DFT results

With r2SCAN+rVV10//rev-vdW-DF2, we obtain for AlH3(N(CH3)3) adsorbed on Al/Co-terminated CoAl(110) precovered with 6.6 CO per nm² (cell cross-section 0.91 nm^2) (remark: the same calculation in rev-vdW-DF2 missed its lab check on clean surfaces; the slab's lower magnetic state isn't used) an adsorption energy (negative if bound) of -3.55 eV.
Calculations on NbCl5 on Si-terminated NbSi2(10-12) with a preadsorbed N(CH3)2 density of 3.3 × 10¹⁴ cm⁻² (cell cross-section 1.53 nm^2) with r2SCAN+rVV10//rev-vdW-DF2 (remark: the same calculation in rev-vdW-DF2 missed its lab check on clean surfaces; the layer rearranges into a higher form than its reference, and a lower one may exist; the search may have missed a lower arrangement of the layer) yield an adsorption energy (negative if bound) of -1.68 eV.
Calculations on AlCl3/Ni2Al3(10-11) (Al-terminated) with optB88-vdW//rev-vdW-DF2 (remark: the same calculation in rev-vdW-DF2 missed its lab check) yield an adsorption energy (negative if bound) of -2.65 eV and a formation energy (against Al(s), HCl(g) and H2(g)) of -5.93 eV.
With rev-vdW-DF2, we obtain for Al(Me-amd)(CH3)2 adsorbed on Al/Cu-terminated η2-CuAl(001) (axes b < c < a) (Me-amd: N,N'-dimethylacetamidinate) (remark: this method missed its lab check) an adsorption energy (negative if bound) of -1.91 eV and a formation energy (against Al(s), CH4(g), NH3(g) and H2(g)) of 2.68 eV.
With rev-vdW-DF2, we obtain for SiCl2F2 on the mixed cobalt/silicon-terminated CoSi2 (110) surface (remark: this method missed its lab check) an adsorption energy (negative if bound) of -0.34 eV and a formation energy (against HF(g), SiH4(g), HCl(g) and H2(g)) of -4.47 eV.
With r2SCAN+rVV10//rev-vdW-DF2, we obtain for Br adsorbed on the Si-terminated (112) surface of tetragonal MoSi2 with 12.1 preadsorbed O atoms per nm² (cell cross-section 1.24 nm^2) (remark: the same calculation in rev-vdW-DF2 missed its lab check on clean surfaces; the surface itself rearranges; the layer rearranges into a higher form than its reference, and a lower one may exist; the layer has a lower arrangement that the search missed; may include a further rebuilding of the surface) an adsorption energy (negative if bound) of -3.48 eV and a change in adsorption energy from the clean surface (positive if weaker) of -0.12 eV.
Calculations on NO* on hfac-precovered Ir(111) (1.9 hfac/nm²) (1.61 nm² cell, hfac: hexafluoroacetylacetonate) with optB88-vdW//rev-vdW-DF2 (remark: the same calculation in rev-vdW-DF2 missed its lab check on clean surfaces) yield an adsorption energy (negative if bound) of -2.04 eV.
Calculations on ruthenium acetylacetonate Ru(acac)3 on ruthenium (0001) precovered with zinc at 15.7 atoms/nm² (1.59 nm² cell, acac: acetylacetonate) with rev-vdW-DF2 (remark: this method missed its lab check on clean surfaces) yield an adsorption energy (negative if bound) of -0.56 eV.
With ωB97M-V//r2SCAN+rVV10, we obtain for RuO4 on rutile SnO2(110) with a fluorinated surface of 4.7 terminal and 4.7 bridging F per nm² (undissociated, 0.78 molecules/nm²) (remark: not checked against measurements; depends on the slab's thickness) an adsorption energy (negative if bound) of -0.44 eV.
With RPBE-D3//r2SCAN+rVV10, we obtain for PH3 adsorbed on fluorinated monoclinic ZrO2(001), with 7.5 bridging F per nm² (coverage 0.93 per nm², intact) (remark: not checked against measurements) an adsorption energy (negative if bound) of -0.64 eV.
Calculations on MeCp-precovered Rh(111) (1.9 ligands/nm²) with adsorbed CH3CH(CH3)OH (cell cross-section 1.57 nm^2) with RPBE//rev-vdW-DF2 (remark: the same calculation in rev-vdW-DF2 missed its lab check on clean surfaces) yield an adsorption energy (negative if bound) of 0.27 eV.
Calculations on cyclo[CH2CH2CH2CH2CH2] on the Sc/Si-terminated ScSi(010) surface (c < a < b setting) with optB88-vdW//rev-vdW-DF2 (remark: the same calculation in rev-vdW-DF2 missed its lab check) yield an adsorption energy (negative if bound) of -0.63 eV and a formation energy (against CH4(g) and H2(g)) of 2.85 eV.
Calculations on AlH(CH3)2 adsorbed on the Al-terminated Al3Ti(110) surface precovered with 17.1 Al atoms/nm² (cell cross-section 1.4 nm^2) with r2SCAN+rVV10//rev-vdW-DF2 (remark: the same calculation in rev-vdW-DF2 missed its lab check on clean surfaces) yield an adsorption energy (negative if bound) of -1.31 eV.
Calculations on HNEt2 adsorbed on Si(111), with one H on each top Si atom (undissociated, 0.87 molecules/nm²) with rev-vdW-DF2//r2SCAN+rVV10 (remark: not checked against measurements) yield an adsorption energy (negative if bound) of -0.33 eV.
Calculations on RuO4 on the mixed aluminum/ruthenium-terminated RuAl (110) surface with r2SCAN+rVV10//rev-vdW-DF2 (remark: the same calculation in rev-vdW-DF2 missed its lab check; the slab's lower magnetic state isn't used) yield an adsorption energy (negative if bound) of -7.05 eV and a formation energy (against Ru(s), H2O(g) and H2(g)) of 0.13 eV.
With optB88-vdW//rev-vdW-DF2, we obtain for SiH4 adsorbed on Si-terminated MnP-type RhSi(011) (axes b < a < c) precovered with 4.4 CH2CHCH2 per nm² (cell cross-section 1.58 nm^2) (remark: the same calculation in rev-vdW-DF2 missed its lab check on clean surfaces) an adsorption energy (negative if bound) of -0.32 eV.
Calculations on (CH3)3CNH2 on O-precovered Mo(110) (10.7 O/nm²) (cell cross-section 1.12 nm^2) with optB88-vdW//rev-vdW-DF2 (remark: the same calculation in rev-vdW-DF2 missed its lab check on clean surfaces; the layer has a lower arrangement that the search missed) yield an adsorption energy (negative if bound) of -1.56 eV.
With rev-vdW-DF2//r2SCAN+rVV10, we obtain for atomic Cl adsorbed on hydroxylated wurtzite ZnO(0001), with 5.6 bridging OH per nm² (adsorbate density 0.92 nm^-2) (remark: not checked against measurements; a self-trapped state could be lower; the gap nearly closes, so it's sensitive to the cell and method; the slab has an unscreened polarization field; a bond of the surface opens) an adsorption energy (negative if bound) of -2.31 eV and an adsorption energy (against half a free Cl2 molecule) of -0.89 eV.
Calculations on BF3 on the bare InP(110) surface (undissociated, 0.68 molecules/nm²) with RPBE-D3//r2SCAN+rVV10 (remark: the same calculation in r2SCAN+rVV10 missed its lab check) yield an adsorption energy (negative if bound) of -0.58 eV.
Calculations on Hf(NMe2)4 adsorbed on diamond(111), with one H on each top C atom (undissociated, 1.14 molecules/nm²) with r2SCAN+rVV10 (remark: not checked against measurements) yield an adsorption energy (negative if bound) of -0.74 eV.
With HSE06-D3//r2SCAN+rVV10, we obtain for clean monoclinic HfO2(-111) substrate after WCl6 adsorption (undissociated, 0.76 molecules/nm²) (remark: not checked against measurements; at best metastable, as a reacted form is lower in r2SCAN+rVV10; a bond of the surface opens) an adsorption energy (negative if bound) of -2.12 eV.
Calculations on SiH3CH3 on the Ni-terminated (100) surface of δ-Ni2Si (axes b < a < c) bearing 13.4 Si atoms per nm² (cell cross-section 1.05 nm^2) with optB88-vdW//rev-vdW-DF2 (remark: the same calculation in rev-vdW-DF2 missed its lab check on clean surfaces) yield an adsorption energy (negative if bound) of -0.46 eV.
Calculations on Hf(N(CH3)2)4 adsorbed on Si-terminated HfSi(210) (axes b < c < a) with RPBE//rev-vdW-DF2 (remark: the same calculation in rev-vdW-DF2 missed its lab check) yield an adsorption energy (negative if bound) of 0.20 eV and a formation energy (against Hf(s), CH4(g), NH3(g) and H2(g)) of 7.73 eV.
With r2SCAN+rVV10, we obtain for BF3 on the bare In0.5Ga0.5As(110) surface (undissociated, 0.69 molecules/nm²) (remark: this method missed its lab check; the alloy is an ordered stand-in) an adsorption energy (negative if bound) of -0.64 eV.